DFT results

## m-HfO2, Mg_{Hf}-Ta_{Hf} associate, charge 0, spin 1/2, about C1 symmetry, nucleus: Hf with 7 O at 2.03 to 2.21 Å, 2.17 Å from the atom with the most spin
HSE06 results
remark: this charge is never the stable one; the isotropic part lacks core polarization
smallest-magnitude principal value of the ¹⁷⁷Hf hyperfine tensor: -17.9 MHz
¹⁷⁷Hf HFC principal value A_ii (second largest in magnitude): -18.6 MHz
hafnium-177 hyperfine interaction tensor eigenvalue farthest from zero: -20.9 MHz